First-principles data

- Zn2CuBa (space group R-3m), neutral Zn_i, 32-atom supercell: DFT-r2SCAN density of states within about 0.4 eV of the Fermi energy 0.534 states/eV per atom